| crystal | symmetry | case | method | remark | result |
|---|---|---|---|---|---|
| NbTi5Si6 | Immm, No. 71 | As substitutional on Si (As_Si) (site 1 of 3), site fraction 1/12 | HSE06 hybrid DFT | - | energy of substitution -0.1 eV |
| Ti3MoC3N | R3m, No. 160 | - | DFT (PBEsol) | - | elastic constant C33 537.4 GPa; elastic constant C44 222.6 GPa; ν (Hill average) 0.219; longitudinal sound speed in the polycrystalline material 9.672 km/s; v_t (polycrystal) 5.802 km/s; θ_D from elastic constants 893.4 K |
| Mg8La | I4/mmm, No. 139 | - | DFT (PBEsol) | without LO-TO splitting | maximum zone-center phonon frequency (no LO-TO splitting) 236 cm⁻¹ |
| NbIr | - | (101)-oriented film, thickness ≈ 9 Å | HISS | - | work function 4.7 eV |